Simulation summary

DFT (r2SCAN) gives Ge:V (Fd-3m, 3.12 at.% substitutional, N_V = 1.4×10²¹ cm⁻³) (neutral dopants in a periodic supercell, undoped r2SCAN lattice parameters, without SOC, CBM taken at L) (remark: not checked against measurements) a conduction valley offset ΔEΓ from the band edge (undoped host) of -0.062 eV, a doping-induced shift of the Γ valley relative to the conduction band edge of 0.092 eV, a CBM-referenced energy of the pristine host's conduction valley at 0.81 of the Γ→X path of 0.346 eV and an energy shift upon doping of the conduction valley at 0.81 of the Γ–X distance, measured from the band edge of 0.017 eV.
LAK on r2SCAN geometries gives crystalline germanium (Fd-3m) with 3.4×10²⁰ cm⁻³ of cadmium impurities occupying 0.781% of the lattice sites (neutral dopants in a periodic supercell, undoped r2SCAN lattice parameters, without SOC, CBM taken at L) (remark: not checked against measurements; its carriers are neither clearly free nor bound) a conduction valley offset ΔEΓ from the band edge (undoped host) of 0.032 eV, a doping-induced shift of the Γ valley relative to the conduction band edge of -0.005 eV, a CBM-referenced energy of the pristine host's conduction valley at 0.81 of the Γ→X path of 0.300 eV and an energy shift upon doping of the conduction valley at 0.81 of the Γ–X distance, measured from the band edge of 0.002 eV.